reaction Ru(C6H6)(chd)* → Ru(cyclo[CCHCHCHCHCH])(chd)* + H* on Ru(10-15) precovered with 11.8 H per nm², 1.69 nm² cell, chd: 1,3-cyclohexadiene by r2SCAN+rVV10//rev-vdW-DF2 (remark: the same calculation in rev-vdW-DF2 missed its lab check on clean surfaces' barriers) -> ETS relative to the gas-phase reactant -2.33 eV, change in transition-state energy from the clean surface, with both energies relative to the gas 2.11 eV